Computed values

Task: estimate the optB88-vdW result for Fe$_{2}$YGe$_{2}$(100) surface (space group No. 139) (3.9 Å film).
Answer: magnetic moment per atom 0.55 μB/atom

Q: What does GFN1-xTB (tight binding) give for a substitutional Mo impurity at the Si site (site 5 of 5) in 15R-SiC (20% Mo)?
A: The calculated energy separation between the highest filled and lowest empty states is 0.000 eV.